crystal	symmetry	method	E_f [eV/atom]
AsN3S20Cl4	Pm	r2SCAN+D4	-0.01
CsRbPt	F4̄3m	r2SCAN+rVV10	-0.01
CsCoO₂	I4̄2d	r2SCAN+U+rVV10	-1.38
Lu₂Sc₇Cl₁₁	Amm2	r²SCAN	-1.81